Calculated properties

[DFT-HSE06] TaAl5 (space group Amm2): calculated E_gap = 0.00 eV